harmonic transition-state theory on rev-vdW-DF2 run on reaction Mo(N(CH3)2)4* → Mo(CH3NCH2)(N(CH3)2)3* + H* on Mo(110) precovered with 9.1 NH per nm², 1.75 nm² surface supercell (remark: this method missed its lab check on clean surfaces' barriers; the layer has a lower arrangement that the search missed; the layer rearranges into a higher form than its reference, and a lower one may exist; may be too fast, as any rise to the separated fragments isn't counted) finished: log10 γ (reaction probability per gas-phase collision with the surface, no blocking by the layer, 300 °C) = -3.1
harmonic transition-state theory on RPBE//rev-vdW-DF2 run on reaction IrCp(CO)2* → IrCp(CO)* + CO* on Ir(100) (remark: it probably has a faster way to split; no saddle, as the path falls straight to the products) finished: log10 of the probability of reaction per surface impingement from the gas at 300 °C = 0.0
harmonic transition-state theory on RPBE//rev-vdW-DF2 run on (CH3)2NNH2* dissociating to CH3N(CH2)NH2* + H* on Rh(111) at 2.5 Me-amd/nm², 1.57 nm² cell, Me-amd: N,N'-dimethylacetamidinate (remark: any barrier to entering the layer is left out; may be too fast, as any rise to the separated fragments isn't counted) finished: log10 γ (reaction probability per gas-phase collision with the surface, no blocking by the layer, 300 °C) = -20.5
harmonic transition-state theory on RPBE//rev-vdW-DF2 run on HCOOH* → HCOO* + H* on Ru(0001) precovered with 5.9 CH3/nm², 1.02 nm² surface supercell (remark: any barrier to entering the layer is left out) finished: log10 γ (reaction probability per gas-phase collision with the surface, no blocking by the layer, 300 °C) = -5.0